First-principles data

Within r²SCAN, orthorhombic In7Ag5Ba (Imm2) is found to have a formation energy from the elements of -0.2 eV per atom.
monoclinic UAg3Ba2S6 (C2/m) was studied in HSE, where its calculated min. direct gap equals 2.06 eV.
Within r2SCAN+rVV10, monoclinic IrLa4AsS2 (P2/m) is found to have a L* (CIELAB colour) of 64, a CIELAB a* of -2, a yellowness (b*) of -4 and a chroma C* of 4.
tetragonal Ga2Mg4N (I4_1/amd) was studied in r²SCAN, where its optical dielectric constant (real part, 633 nm) equals 9.6 and its absorptive part ε_2 of the complex permittivity for 633 nm light equals 26.
monoclinic Ag2RbPSe3S (Cm) was studied in r2SCAN+rVV10, where its Bader volume averaged over Rb sites equals 25.1 Å^3, its Bader volume averaged over Ag sites equals 23.0 Å^3, its Bader volume averaged over P sites equals 13.8 Å^3, its Bader volume averaged over Se sites equals 29.6 Å^3 and its Bader volume averaged over S sites equals 26.1 Å^3.
Mg2Ir2Ga (Immm) was studied in r²SCAN, where its Ir 5d orbital occupancy per atom equals 8.4, its iridium 5d band centre (filled states only, Fermi level at zero) equals -2.49 eV, its Ga 4s orbital occupancy per atom equals 1.4, its gallium 4s band centre (filled states only, Fermi level at zero) equals -6.98 eV, its Ga 4p orbital occupancy per atom equals 2.5 and its gallium 4p band centre (filled states only, Fermi level at zero) equals -3.78 eV.
Within r²SCAN, tetragonal VLaON (P4/nmm) is found to have an electric field gradient V_zz at La of -14.1 ×10²¹ V/m², a La quadrupolar asymmetry parameter η_Q of 0.00, an abs(C_Q) for La of 70.3 MHz, a max. NQR freq. (La) of 15.1 MHz, an electric field gradient V_zz at V of 9.96 ×10²¹ V/m² and a V quadrupolar asymmetry parameter η_Q of 0.00.
Within r2SCAN+rVV10, Cs3Sc3NpS8 (R-3m) is found to have an effective mass of conduction electrons within the a–b plane of 2.4 m₀.
monoclinic NpMnBaO5 (C2/c) was studied in r2SCAN+U shifted to the HSE06 gap, where its calculated offset of the absorption onset above the band gap equals 0.33 eV, its direct absorption onset at α = 10 μm⁻¹ equals 2.95 eV, its direct optical absorption coefficient α at λ = 589 nm equals 0.00 per μm and its maximum theoretical PV efficiency for a 0.5-micrometer-thick absorber (direct absorption only) equals 7.5 %.
K6CaCl8 (Fm-3m) was studied in r2SCAN+rVV10, where its shortest Ca–Cl bond length equals 2.75 Å and its shortest K–Cl bond length equals 3.10 Å.
Within r²SCAN, Ba4SrPa3O12 (Im-3m) is found to have a Ba 5p orbital occupancy per atom of 5.9, a barium 5p band centre (filled states only, Fermi level at zero) of -15.77 eV, a Pa 6d orbital occupancy per atom of 1.7, a protactinium 6d band centre (filled states only, Fermi level at zero) of -6.58 eV, a Pa 5f orbital occupancy per atom of 1.8 and a protactinium 5f band centre (filled states only, Fermi level at zero) of -4.27 eV.
trigonal Cu2BaGeS4 (P3_121) was studied in r²SCAN, where its mean Bader effective charge Q_B of Ba equals 1.50 e, its mean Bader effective charge Q_B of Cu equals 0.51 e, its mean Bader effective charge Q_B of Ge equals 1.37 e and its mean Bader effective charge Q_B of S equals -0.97 e.
monoclinic In2Ag2TeS3 (C2) was studied in r2SCAN+rVV10, where its ∂E_g/∂p equals 30.2 meV/GPa, its calculated V(dE_g/dV) equals -1.67 eV, its calculated V(∂E_g^dir/∂V) equals -1.67 eV and its bulk modulus equals 55.3 GPa.
tetragonal AcNaOBr2 (P4/nmm) was studied in r2SCAN+rVV10, where its mean atomic volume equals 25 Å³ per atom.
Within r²SCAN, orthorhombic Zn6Rh5Ni (Immm) is found to have a mean atomic volume of 13 Å³ per atom.
tetragonal Al2GaTi2 (P4/m) was studied in r²SCAN, where its 450 nm reflectance equals 48 %, its 550 nm reflectance equals 50 %, its 633 nm reflectance equals 52 % and its 650 nm reflectance equals 53 %.